First-principles data

Within DFT (r2SCAN), niobium molybdenum nitride (NbMo$_{2}$N$_{3}$) (P$\bar{6}$m2, no. 187) is found to have a lattice parameter a of 2.877 Å, a c-axis length of 17.19 Å, a calculated density of 8.806 g cm⁻³, an average nearest-neighbor distance of 2.190 Å, a shortest Nb–neighbor distance in the first coordination shell of 2.219 Å and a distance from Nb to its farthest first-shell neighbor of 2.220 Å.
Experimentally, SiO2 (C2/c) has a = 7.143, c = 12.36 Å (coesite, 296 K, monoclinic setting with gamma = 120 deg, X-ray diffraction, on the paper's own axes) and a density of 2270 kg/m³ (α tridymite). coesite (SiO$_{2}$) was studied in DFT (PBEsol), where its lattice parameter a equals 7.201 Å, its unit-cell parameter b equals 12.50 Å, its c-axis length equals 7.181 Å, its calculated density equals 2.839 g cm⁻³, its average nearest-neighbor distance equals 1.628 Å and its ∠(a, c) of the conventional cell equals 119.5 degrees.